{"formula": "KAlF4", "sg": "I-4m2", "case": "(100) surface, 11.0 Å film", "xc": "HSE06@PBE", "electron affinity [eV]": 2.34}